DFT results

Task: estimate the DFT (LDA) result for Ca2Ge3O8 (space group C2/m) (remark: doubtful).
Answer: harmonic mean of the directional hole effective masses 2.371 m_e

Task: estimate the DFT-r2SCAN result for neutral Li in an interstitial position (Li_i) in AcO6ScTe (space group P312) (27-atom host supercell).
Answer: maximum atomic displacement in the host lattice 0.138 Å